Formula; Symmetry; Method; Formation enthalpy [eV/atom]
C4TiV5; C2/m; r2SCAN meta-GGA; -0.6
Na2Sn3; Fdd2; r2SCAN meta-GGA; -0.2